We ran MACE-MPA-0 (machine-learned potential) on Sr2HfRuO6 (I4/m) and found that its highest zone-center phonon frequency of the computed cell is 729.7 cm⁻¹.

When TiSn<sub>2</sub>SiO<sub>8</sub> (P3m1) is calculated with rigid-ion Morse (force field), the highest zone-center phonon frequency of the computed cell is 1003 cm⁻¹.